{"formula": "otherwise Cl-covered Ge(001)-2×1", "case": "reaction SiH3Cl(g) → SiH3* + Cl* (dissociative adsorption) at the two atoms of one dimer (bare Ge and bare Ge), 2.56 nm² cell", "xc": "HSE06-D3(BJ)//r²SCAN+rVV10 with a ωB97M-V cluster correction", "remark": "not checked against measurements", "adsorption energy before reaction (negative if bound) [eV]": -0.84, "reaction energy (from the separated reactants to the product) [eV]": -1.61}
{"formula": "gas-phase protolysis MoH2Cp2 + (CH3)2NNH2 → MoH(CH3N(CH3)NH)Cp2 + H2", "xc": "r²SCAN-D4//ωB97X-D3(BJ)", "remark": "the same calculation in ωB97M-V missed its lab check on activation energies", "activation enthalpy at 298 K (from separated reactants, singlet path) [kJ/mol]": 239.1}